With transition-state theory on ωB97M-V//r2SCAN+rVV10, we obtain for the reaction Hhfac → hfac* + H* (by O-H scission, opening one of the surface's Si-O bonds; Hhfac = hexafluoroacetylacetone (enol)) on methyl-functionalized amorphous SiO2 (model of SiOCH) with 2.8 Si-CH3/nm² and 1.4 OH/nm² (at a gas pressure of 10 Pa, in a 1.45 nm² simulation cell) (remark: r2SCAN+rVV10 missed its lab check on sticking probabilities; one patch of a glass that a learned potential made; the product can fall back, so it assumes a further step that takes 1 s; the slab may have a lower form; with estimated vibrations) a log10(r_net / s⁻¹) per site at 150 °C, competing reactions neglected of -16.3, a log10(r_net / s⁻¹) per site at 250 °C, competing reactions neglected of -16.0, a log10(r_net / s⁻¹) per site at 350 °C, competing reactions neglected of -15.8 and a log10(r_net / s⁻¹) per site at 450 °C, competing reactions neglected of -15.6.